Simulation summary

We ran r2SCAN+rVV10 on hexagonal Mo3WS8 (P-6m2, no. 187) and found that its Ps is 0.0 μC/cm².
We ran r2SCAN and r2SCAN+rVV10 on monoclinic HgAg2GeSe2S2 (C2, no. 5) and found that its largest ωLO among the polar modes is 394 cm⁻¹.